Calculated properties

atomic Cl adsorbed on Al-terminated θ-CuAl2(001) precovered with 13.7 O per nm² (A = 1.46 nm²) was studied in rev-vdW-DF2 (remark: the surface itself rearranges; the layer rearranges into a lower form than its reference; the layer has a lower arrangement that the search missed; may include a further rebuilding of the surface), where its shortest bond from adsorbate Cl to surface Al equals 2.36 Å.

An O atom (bonded to 2 In and 2 Zn; 3.97 Å from the defect) at an O vacancy holding one H (charge +1; as H on metal; the missing O was bonded to 3 In and 1 Zn; nearest metals In at 2.0 Å, In at 2.3 Å, In at 2.5 Å, Zn at 2.6 Å and Zn at 2.6 Å) in non-crystalline In-Zn oxide of metal composition In:Zn = 1:1 was studied in HSE06 on r²SCAN geometries (remark: such values missed their lab check; a learned potential made the glass), where its quadrupole coupling C_Q of ¹⁷O equals 2.89 MHz.

Within r2SCAN, the vacancy–vacancy complex (Vac$_{O}$–Vac$_{Be}$) in wurtzite BeO (charge -2, atom: Be with 4 O at 1.54 to 1.71 Å, 2.6 Å from the defect) (remark: leaves out electrons in basins with no nucleus) is found to have a Bader charge of Be (ground state) of 1.72 e and a change in the Bader charge of Be (from the perfect crystal) of 0.00 e.

A surface O atom (bonded to H and Ga, and to Si of the adsorbate; donating an H bond to O; 0.3 Å above the adsorbate-free surface's top heavy atom) beside intact adsorbed SiMe3Cl on amorphous InGaZnO4 with 6.9 OH per nm² (coverage 0.86 per nm²) was studied in PBEsol ΔSCF on r²SCAN+rVV10 geometries (remark: its lab check passed, but had no case like this; one small patch, and a learned potential made the glass; the surface is metastable, as it has a lower form; partly dissociated, with a bond stretched by over 18%; at best metastable, as a reacted form is lower), where its core-level O 1s binding energy (from the vacuum level of the adsorbate-free surface, calibrated to one measured line) equals 537.38 eV and its core-level O 1s binding-energy shift (relative to the substrate's own line) equals 2.74 eV.

Within r2SCAN, an interstitial fluorine atom at the commensurate interface between tetragonal WSi$_2$(110) and the Ta-terminated (0001) surface of WC-type TaN (solute coverage 1 atom per 0.71 nm², 4:9 coincidence cell, 0.2° rotation, TaN strained 3.1% and 2.3%) (remark: not checked against measurements; an idealized interface, with no sites tried inside the TaN; the host has moments that may be an artifact; the conductor would break within itself first) is found to have a free-surface segregation energy from an interstitial site in bulk WSi2 (negative if bound) (solute on the TaN fracture surface) of -8.22 eV.

an isolated neutral B–Ti atom pair (lowest electronic state found, relative to the separated-atom limit) was studied in scalar-relativistic CCSD(T) (remark: not checked against measurements), where its interaction energy (1.5 Å apart) equals 0.129 eV.

An In atom (with a share of the trapped electrons; neighbours O at 2.16, 2.18, 2.25 and 2.38 Å; nearest metal Zn at 2.70 Å; 5.1 Å from the defect) at interstitial H (charge -1; as a hydroxyl; nearest metals In at 2.4 Å, In at 2.5 Å, Ga at 2.9 Å, Ga at 2.9 Å and In at 3.1 Å) in In-Ga-Zn oxide (amorphous, 4:2:3 metal atomic ratio) was studied in r²SCAN ΔSCF (remark: not checked against measurements; a learned potential made the glass; it may ionize in a larger cell; metals trap two of the electrons, and in HSE06 such forms are almost never as stable as charge +1; includes a lasting rearrangement of the glass; without the cell's charged background, about 0.2 eV higher per unit of positive charge), where its core-level In 3d binding-energy shift (relative to its element's mean in the defect-free film) equals -0.83 eV.

The H–F complex (H$_{i}$–F$_{O}$) in HfZrO$_4$ (space group #7) (polar orthorhombic phase, Hf and Zr in alternate (001) planes, charge +1, spin 1/2, on the O site with 1 Hf and 2 Zr at a mean 2.11 Å, about C1 symmetry, nucleus: Hf with 7 O at 2.04 to 2.27 Å, 3.22 Å from the atom with the most spin) was studied in PBEsol on HSE06 geometries (remark: hardly checked against measurements for such a metal; this charge is never the stable one; the isotropic part lacks core polarization), where its isotropic ¹⁷⁷Hf hyperfine coupling a equals -2.71 MHz and its axial ¹⁷⁷Hf hyperfine coupling b (A∥ = a + 2b) equals 3.64 MHz.